First-principles data

When the etch step (*Ge)SiHF2 → *GeH + SiF2(g) (SiF2 leaving) on (111)-oriented germanium in which every top surface atom carries one H atom (1.25 nm² supercell) is calculated with r²SCAN+rVV10, the product Ge-H bond length (new bond) is 1.54 Å. We ran r²SCAN+rVV10 on the etch step (*Ge)(*Si)GeCl2 + H(g) → (*Ge)GeHCl2 + *Si• (H• breaking the Ge-Si back bond, from the Ge side; once the site has reacted with 1 Cl2) on Cl-covered Si0.5Ge0.5(100) surface (2×1, 1 Cl on each dimer atom) (at a site with one Ge that starts bonded to Cl at 2.18, Cl at 2.27, Si at 2.44 and Ge at 2.52 Å, whose 2.44 Å bond breaks, 1.22 nm² cell) (remark: includes the strain of a crowded layer; one random arrangement of the alloy) and found that its product Ge-H bond length (new bond) is 1.53 Å.